Computed values

crystal; case; theory; remark; result
hydrogenated amorphous silicon-carbon alloy (a-SiC:H) with 42 at.% H (model composition Si40C44H60); reaction Si-CH3 + CH3OH → Si-OCH3 + CH4 of one molecule with one Si-CH3 bond, single typical site, bond length 1.89 Å, first shell of target Si: 4 C, of leaving C: 3 H and 1 Si, angles to the bond at C: 111°, 111°, 112°; r2SCAN+rVV10; "not checked against measurements; the glass is a bond-switching model"; energy of the molecule beside the bond before it reacts (relative to the free gas and the empty glass) 0.46 eV
rearranged a-Si3N4 + F + NH system; one impact of a neutral 25 eV He atom, perpendicular incidence, target point 0.1 Å from the highest Si, line 0.69 Å from F lying 0.6 Å above the top and 0.10 Å from Si lying 0.8 Å below the top, substrate at 0 K, depth zero at the host's highest atom and negative above it; r2SCAN molecular dynamics; "one trajectory, not a mean; a learned potential made the glass"; "depth of the projectile (at 11 fs) -0.61 Å; depth of the projectile (at 13.3 fs) -0.40 Å; depth of the projectile (at 23.9 fs) -0.06 Å; depth of the projectile (at 36.4 fs) -0.57 Å; depth of the projectile (at 44.9 fs) -1.48 Å; depth of the projectile (at 56.1 fs) -2.69 Å"
fluorine-terminated m-HfO2(001) with a bridging F density of 7.6 nm⁻²; Cl atom (bonded to Cl) of intact adsorbed Cl2, coverage = 0.95/nm2; r2SCAN+rVV10; "one of several forms of this termination; the surface is metastable, as it has a lower form"; "bond length Cl-Cl 2.02 Å; height above the adsorbate-free surface's top heavy atom 2.5 Å"
hydroxylated anatase TiO2(001), with 4.7 terminal OH per nm²; "C atom (bonded to 2 H, N and C; one of 2 alike) of intact adsorbed trimethyl(pyrrolidino)silane, coverage 0.78 per nm²"; HSE06 ΔSCF on r2SCAN+rVV10 geometries; "not checked against measurements; the real surface's full reconstruction is left out; at best metastable, as a reacted form is lower"; core-level C 1s binding-energy shift (relative to C bonded to 2 H, N and C in gaseous SiMe3(NC4H8)) -0.49 eV
SiGe etching by aqueous HF2⁻ plus NH4⁺ (cluster Ge(OH)3-SiH3, Ge-Si bond broken); associative mechanism, 3 additional explicit waters, preformed etchant complex at 1 mol/L; ωB97M-V/SMD//B3LYP-D4; "this method missed its lab check; ωB97M-V's barriers for Ge and SiGe are far above those from measured etch rates"; "gas-phase electronic part of the Gibbs energy barrier at 25 °C 96.3 kJ/mol; continuum solvation part of the Gibbs energy barrier at 25 °C 2.9 kJ/mol; zero-point part of the Gibbs energy barrier at 25 °C 6.1 kJ/mol; thermal enthalpy part of the Gibbs energy barrier at 25 °C -3.9 kJ/mol; entropic (-TΔS) part of the Gibbs energy barrier at 25 °C 60.8 kJ/mol"
amorphous Ga-Zn-O with Ga:Zn = 2:1; "O atom (bonded to 3 Ga; 2.95 Å from the defect) at interstitial H (charge +1; as a hydroxyl; nearest metals Zn at 2.3 Å, Ga at 2.4 Å, Ga at 2.9 Å, Zn at 3.0 Å and Ga at 3.1 Å)"; DFT (r2SCAN); "not checked against measurements; a learned potential made the glass; includes a lasting rearrangement of the glass; without the cell's charged background, about 0.2 eV higher per unit of positive charge; with the core hole its sign may differ"; "initial-state O 1s binding-energy shift (relative to its element's mean in the defect-free film) 0.30 eV; initial-state O 1s binding-energy shift (relative to the same atom without the defect) 0.14 eV"
a single Bi adatom at a B step (with a triangular microfacet) of Pd(111); -; DFT-PBEsol; the program warned about an electronic state; energy at the step's foot relative to the terrace -0.875 eV
AlH3I* + Cu* → AlH2I* + CuH* on θ-CuAl2(101) with mixed Al/Cu termination; -; rev-vdW-DF2; -; "Al-H distance in the transition state (breaking bond) 3.26 Å; H-Cu distance in the transition state (forming bond) 2.10 Å; magnitude of the transition state's imaginary frequency (rigid slab) 320 cm-1; net Bader charge on the adsorbate in the transition state -1.52 e; zero-point correction to the forward barrier -0.07 eV"
aqueous-phase reaction between NH2OH and SiH(SiH3)(OSiH3)2 forming Si(ONH2)(SiH3)(OSiH3)2 and H2; solutes in molecular (undissociated) form, 1 M in pure water, implicit solvation only; PBE0-D3(BJ)/SMD//B3LYP-D4; checked against only a few measurements; Gibbs energy of reaction at 25 °C -71.4 kJ/mol
the reaction H2O2* → 2 OH* on Mo(110) precovered with 1.7 C6H6 per nm²; 1.75 nm² cell; RPBE//rev-vdW-DF2; "no saddle, as the path falls straight to the products; a reactant or product has no intact minimum"; "energy of the proposed path's top above the separately adsorbed products 4.61 eV; energy of the proposed path's top relative to the gas-phase reactant -0.20 eV"
phosphorus on the silicon site near the SiO2/Si3N4 interface; mixed N/O coordination (1 N, 3 O), 0.9 Å inside a-SiO2 from interface 2; DFT (r2SCAN); "one site in one model; the same calculation in HSE06 missed its lab check"; transition level above valence band of amorphous Si3N4 (+1/-1) 1.76 eV
low-density amorphous InGaZnO4 (5.24 g/cm³); "Ga atom (bonded to 4 O; 3.33 Å from the defect) at an O vacancy holding one H (charge -1; as H on metal; the missing O was bonded to 2 In and 1 Zn; nearest metals In at 1.5 Å, In at 1.8 Å, Zn at 2.1 Å, Ga at 3.3 Å and Zn at 3.5 Å)"; HSE06 on r2SCAN geometries; "such values missed their lab check; a learned potential made the glass; it may ionize in a larger cell; metals trap two of the electrons, and in HSE06 such forms are almost never as stable as charge +1"; quadrupole coupling C_Q of ⁷¹Ga 26.7 MHz